We ran r2SCAN+U on MnFe3Sb2(PO4)6 in P1 and found that its absolute value of the spin moment μ_S at the Mn site (SOC included) is 3.31 Bohr magnetons and its total spin magnetic moment with spin-orbit coupling is 1.00 μB per formula unit.
We ran r2SCAN on TaMo2Cr in P4mm and found that its absolute value of the spin moment μ_S at the Cr site (SOC included) is 0.70 Bohr magnetons.
We ran r2SCAN+U+rVV10 on Cs2MnAuCl6 in I4/mmm and found that its absolute value of the spin moment μ_S at the Mn site (SOC included) is 4.25 Bohr magnetons, its absolute value of the spin moment μ_S at the Au site (SOC included) is 0.36 Bohr magnetons and its total spin magnetic moment with spin-orbit coupling is 4.01 μB per formula unit.
When Tl2PuCl6 in C2/m is calculated with r2SCAN+rVV10, the absolute value of the spin moment μ_S at the Pu site (SOC included) is 3.66 Bohr magnetons and the total spin magnetic moment with spin-orbit coupling is 3.85 μB per formula unit.
When Ba2AuUS5 in Cmc21 is calculated with r2SCAN+rVV10, the absolute value of the spin moment μ_S at the U site (SOC included) is 1.31 Bohr magnetons and the total spin magnetic moment with spin-orbit coupling is 1.23 μB per formula unit.
When Rb4NaPa3Se8 in R-3m is calculated with r2SCAN+rVV10, the absolute value of the spin moment μ_S at the Pa site (SOC included) is 1.04 Bohr magnetons.
When HfCo2Al5 in I4/mmm is calculated with r2SCAN, the absolute value of the spin moment μ_S at the Co site (SOC included) is 0.29 Bohr magnetons and the total spin magnetic moment with spin-orbit coupling is 0.47 μB per formula unit.
We ran r2SCAN+U+rVV10 on Li2CaMnI6 in R3 and found that its absolute value of the spin moment μ_S at the Mn site (SOC included) is 4.63 Bohr magnetons.
We ran r2SCAN on HfMn2Pt9 in P4/mmm and found that its absolute value of the spin moment μ_S at the Mn site (SOC included) is 4.09 Bohr magnetons and its total spin magnetic moment with spin-orbit coupling is 9.33 μB per formula unit.
When Na2PuBr5 in Cmcm is calculated with r2SCAN+U, the absolute value of the spin moment μ_S at the Pu site (SOC included) is 4.62 Bohr magnetons and the total spin magnetic moment with spin-orbit coupling is 4.86 μB per formula unit.
We ran r2SCAN+U on double perovskite Ca2MnReO6 in P21/c and found that its absolute value of the spin moment μ_S at the Mn site (SOC included) is 4.10 Bohr magnetons, its absolute value of the spin moment μ_S at the Re site (SOC included) is 0.33 Bohr magnetons and its total spin magnetic moment with spin-orbit coupling is 4.04 μB per formula unit.
When CsZnUTe3 in Cmcm is calculated with r2SCAN+rVV10, the absolute value of the spin moment μ_S at the U site (SOC included) is 2.68 Bohr magnetons and the total spin magnetic moment with spin-orbit coupling is 2.89 μB per formula unit.
We ran r2SCAN+U on K2LaPuO4 in P2/m and found that its absolute value of the spin moment μ_S at the Pu site (SOC included) is 4.27 Bohr magnetons.
When Rb2UI2Cl4 in I4/mmm is calculated with r2SCAN+U, the absolute value of the spin moment μ_S at the U site (SOC included) is 1.73 Bohr magnetons and the total spin magnetic moment with spin-orbit coupling is 1.88 μB per formula unit.
When Sr2Ag3US6 in C2/m is calculated with r2SCAN, the absolute value of the spin moment μ_S at the U site (SOC included) is 1.12 Bohr magnetons.
When Rb3K3CrI8 in C2/m is calculated with r2SCAN+U+rVV10, the absolute value of the spin moment μ_S at the Cr site (SOC included) is 3.79 Bohr magnetons and the total spin magnetic moment with spin-orbit coupling is 4.01 μB per formula unit.